LiCd2GaSe3S (space group Cm)
functional: DFT (PBEsol)
calculated band gap: 1.42 eV

Nb4RuRhAl6 (space group P-3m1)
functional: hybrid DFT (HSE06)
remark: doubtful: the average over energy may be far from the value at the Fermi level itself, and can even change the other way
density of states within about 0.4 eV of the Fermi energy: 0.452 states/eV per atom

Sc2Ir3Zn (space group P-3m1), (11-20)-oriented surface, 13.3-Å-thick slab
functional: BLYP
density of states within about 0.2 eV of the Fermi energy: 0.567 states/eV per atom

HfZrTaSe6 (space group R3)
functional: DFT-LDA
remark: doubtful: it includes the strain energy of another functional's geometry
formation enthalpy: -1.14 eV atom⁻¹